DFT results

According to r²SCAN-D4//ωB97X-D3(BJ), the gas-phase dissociative electron attachment e⁻ + GaMe2(CH2SiMe3) → GaMe2 + CH2SiMe3⁻ (remark: not checked against measurements) has a thermochemical onset at 0 K of 2.38 eV. At the B2GP-PLYP-D3(BJ)//ωB97X-D3(BJ) level, the gas-phase dissociative ionization e⁻ + Hf(OMe)4(OH2) → Hf(OMe)4⁺ + H2O + 2 e⁻ (remark: not checked against measurements) shows a thermochemical onset at 0 K of 9.59 eV.